## the gas-phase dissociative ionization e⁻ + AlBr3(thf) → AlBr3⁺ + THF + 2 e⁻, thf: tetrahydrofuran
B2GP-PLYP-D3(BJ)//ωB97X-D3(BJ) results
remark: not checked against measurements
thermochemical threshold Eth(0 K): 12.01 eV

## bare W(110), inhibitor layer of hexanethiol (bound by HexSH → C6H13S* + ½ H2), 1.48 nm² cell
RPBE//r²SCAN+rVV10 results
remark: r2SCAN+rVV10 missed its lab check on layers' densities and losses
ΔE_rxn per added molecule, 4 → 4.7 nm⁻²: -0.50 eV
ΔE_rxn per added molecule, 4.7 → 5.4 nm⁻²: 0.09 eV
ΔE_rxn per added molecule, 5.4 → 6.1 nm⁻²: 0.53 eV
ΔE_rxn per added molecule, 6.1 → 6.7 nm⁻²: 5.17 eV